Calculated properties

| compound | space group | case | method | remark | result |
|---|---|---|---|---|---|
| ordered MgZr0.5Ti1.5O5 | Cm | - | HSE06 hybrid DFT | - | mean distance from Ti to its 6 nearest neighbours 1.979 Å; mean distance from Zr to its 6 nearest neighbours 2.076 Å |
| YScIn2N4 | C2/m | +1.2% biaxial strain in the (001) plane | DFT (PBEsol) | - | lowest optical phonon at the zone centre (negative if imaginary) 106.1 cm⁻¹; mean electronic relative permittivity 9.159; long-wavelength refractive index (mean over directions) 3.026 |
| GaSeBr | P21/m | - | rVV10 | - | mean electron mass 0.32 electron masses |
| WZ GaAs | - | +2.25% shear strain between [0001] and [11-20] | PET-MAD-S 1.6 (machine-learned potential) | - | energy relative to the unstrained cell 1.181 meV/atom; shear stress 0.743 GPa |
| half-Heusler MgPtSb | - | +0.5% biaxial strain in the (110) plane | HSE06 hybrid DFT | - | calculated band gap 0.0 eV |
| Fe3 Ni1 Ta2 | R-3m | - | EAM (force field) | - | elastic constant C44 84.33 GPa; Poisson's ratio (Hill average) 0.319; longitudinal speed of sound in a polycrystal 5.102 km/s; transverse speed of sound in a polycrystal 2.631 km/s; elastic Debye temperature 373.4 K |
| CdHgC4N4Se2S2 | C2 | - | AM05 | doubtful | hole mass (harmonic mean over directions) 2.484 m_e |
| ordered Mg0.2Cd0.4Hg0.4Te | Imm2 | - | DFT-LDA | - | calculated band gap 0.3 eV |